First-principles data

BSE on r2SCAN gives (SF3)(BF4) (space group P23) (element: S) a BSE core-exciton binding energy of the first S K-edge peak of 7.8 eV and a S K-edge XLD of 0.00 Mb.